{"formula": "Mg3BN3", "sg": "P4/mmm", "xc": "WC", "C44 [GPa]": 22.78, "isotropic Poisson ratio (VRH)": 0.306, "polycrystalline P-wave velocity [km s⁻¹]": 8.319, "transverse elastic wave velocity in the polycrystal [km s⁻¹]": 4.398, "elastic-constant Debye temperature TD [K]": 660.1}
{"formula": "SrZrO3", "sg": "R-3, No. 148", "lab value": "SrZrO3 (Pnma): Poisson's ratio = 0.25", "xc": "PET-OMat-S (machine-learned potential)", "C44 [GPa]": 43.41, "isotropic Poisson ratio (VRH)": 0.317, "polycrystalline P-wave velocity [km s⁻¹]": 5.974, "transverse elastic wave velocity in the polycrystal [km s⁻¹]": 3.093, "elastic-constant Debye temperature TD [K]": 415.2}
{"formula": "Sn4CdSe2Te3", "sg": "R3m, No. 160", "xc": "MACE-MPA-0 (machine-learned potential)", "C44 [GPa]": 14.36, "isotropic Poisson ratio (VRH)": 0.326, "polycrystalline P-wave velocity [km s⁻¹]": 2.845, "transverse elastic wave velocity in the polycrystal [km s⁻¹]": 1.445, "elastic-constant Debye temperature TD [K]": 155.3}
{"formula": "MoAg4", "sg": "I4/mmm, No. 139", "xc": "EAM (force field)", "C44 [GPa]": 45.08, "isotropic Poisson ratio (VRH)": 0.366, "polycrystalline P-wave velocity [km s⁻¹]": 3.863, "transverse elastic wave velocity in the polycrystal [km s⁻¹]": 1.774, "elastic-constant Debye temperature TD [K]": 230.3}
{"formula": "FeNi2Ag", "sg": "P4/mmm", "xc": "SevenNet-0 (machine-learned potential)", "remark": "doubtful: it relaxed to a cell whose proportions differ from the given one's by over 8%", "C44 [GPa]": 71.67, "isotropic Poisson ratio (VRH)": 0.298, "polycrystalline P-wave velocity [km s⁻¹]": 4.166, "transverse elastic wave velocity in the polycrystal [km s⁻¹]": 2.236, "elastic-constant Debye temperature TD [K]": 316.3}
{"formula": "Hg3Zn2S5", "sg": "I-4m2, No. 119", "xc": "MACE-MPA-0 (machine-learned potential)", "C44 [GPa]": 25.72, "isotropic Poisson ratio (VRH)": 0.344, "polycrystalline P-wave velocity [km s⁻¹]": 3.624, "transverse elastic wave velocity in the polycrystal [km s⁻¹]": 1.767, "elastic-constant Debye temperature TD [K]": 204.6}
{"formula": "WMoN2", "sg": "P-6m2, No. 187", "xc": "PET-OMat-S (machine-learned potential)", "C44 [GPa]": 87.74, "isotropic Poisson ratio (VRH)": 0.336, "polycrystalline P-wave velocity [km s⁻¹]": 6.520, "transverse elastic wave velocity in the polycrystal [km s⁻¹]": 3.244, "elastic-constant Debye temperature TD [K]": 498.5}
{"formula": "V2CoNi2Si4", "sg": "P3m1", "xc": "PET-OMat-S (machine-learned potential)", "C44 [GPa]": 72.12, "isotropic Poisson ratio (VRH)": 0.359, "polycrystalline P-wave velocity [km s⁻¹]": 6.439, "transverse elastic wave velocity in the polycrystal [km s⁻¹]": 3.022, "elastic-constant Debye temperature TD [K]": 425.0}
{"formula": "Fe3PtSi4", "sg": "R3, No. 146", "xc": "PET-OMat-S (machine-learned potential)", "C44 [GPa]": 81.22, "isotropic Poisson ratio (VRH)": 0.296, "polycrystalline P-wave velocity [km s⁻¹]": 6.070, "transverse elastic wave velocity in the polycrystal [km s⁻¹]": 3.268, "elastic-constant Debye temperature TD [K]": 476.3}
{"formula": "TaMoNiAl9", "sg": "R3, No. 146", "xc": "EAM (force field)", "remark": "doubtful: it relaxed to a cell whose proportions differ from the given one's by over 8%", "C44 [GPa]": 19.26, "isotropic Poisson ratio (VRH)": 0.334, "polycrystalline P-wave velocity [km s⁻¹]": 4.584, "transverse elastic wave velocity in the polycrystal [km s⁻¹]": 2.290, "elastic-constant Debye temperature TD [K]": 301.3}
{"formula": "Mn4HgO5", "sg": "I4/m, No. 87", "xc": "SevenNet-0 (machine-learned potential)", "C44 [GPa]": 54.73, "isotropic Poisson ratio (VRH)": 0.352, "polycrystalline P-wave velocity [km s⁻¹]": 5.159, "transverse elastic wave velocity in the polycrystal [km s⁻¹]": 2.462, "elastic-constant Debye temperature TD [K]": 357.2}
{"formula": "NbMnGaC", "sg": "P-6m2", "xc": "MACE-MPA-0 (machine-learned potential)", "C44 [GPa]": 103.3, "isotropic Poisson ratio (VRH)": 0.283, "polycrystalline P-wave velocity [km s⁻¹]": 6.311, "transverse elastic wave velocity in the polycrystal [km s⁻¹]": 3.471, "elastic-constant Debye temperature TD [K]": 494.8}
{"formula": "Co8Mn3FeGa4", "sg": "Pm-3m, No. 221", "xc": "DFT (PBEsol)", "C44 [GPa]": 158.2, "maximum site-projected spin moment [μ_B]": 2.687, "isotropic Poisson ratio (VRH)": 0.311, "polycrystalline P-wave velocity [km s⁻¹]": 6.192, "transverse elastic wave velocity in the polycrystal [km s⁻¹]": 3.241, "elastic-constant Debye temperature TD [K]": 482.8}
{"formula": "MgAu5Zn2", "sg": "I4/mmm, No. 139", "xc": "PET-MAD-S 1.6 (machine-learned potential)", "C44 [GPa]": 40.53, "isotropic Poisson ratio (VRH)": 0.409, "polycrystalline P-wave velocity [km s⁻¹]": 3.095, "transverse elastic wave velocity in the polycrystal [km s⁻¹]": 1.217, "elastic-constant Debye temperature TD [K]": 160.8}
{"formula": "Sc2Pd3ZnSi4", "sg": "P-4m2, No. 115", "xc": "MACE-MPA-0 (machine-learned potential)", "C44 [GPa]": 34.74, "isotropic Poisson ratio (VRH)": 0.384, "polycrystalline P-wave velocity [km s⁻¹]": 5.349, "transverse elastic wave velocity in the polycrystal [km s⁻¹]": 2.321, "elastic-constant Debye temperature TD [K]": 307.7}
{"formula": "Tl2MgBr2Cl2", "sg": "I4/mmm, No. 139", "xc": "PET-MAD-S 1.6 (machine-learned potential)", "C44 [GPa]": 4.12, "isotropic Poisson ratio (VRH)": 0.337, "polycrystalline P-wave velocity [km s⁻¹]": 2.656, "transverse elastic wave velocity in the polycrystal [km s⁻¹]": 1.318, "elastic-constant Debye temperature TD [K]": 142.5}